| crystal | symmetry | theory | colour CIELAB (L*) | colour CIELAB (a*) | colour CIELAB (b*) | colour CIELAB (C*) |
|---|---|---|---|---|---|---|
| Sc2AuN | Cmcm | r²SCAN | 69 | -4 | -2 | 4 |
| Ca2Ag2Sn | No. 127 | r²SCAN | 80 | 4 | 1 | 4 |
| AlB2-type terbium diboride | - | r²SCAN | 64 | 2 | 8 | 8 |
| C14 ZrFe2 | - | r²SCAN | 82 | -2 | 6 | 6 |